First-principles data

the gas-phase dissociation SnCl(NH2)3⁺ → Sn(NH2)3⁺ + Cl was studied in ωB97M-V//ωB97X-D3(BJ) (remark: not checked against measurements; a structure keeps a stray imaginary mode), where its dissociation energy at 0 K equals 1.64 eV.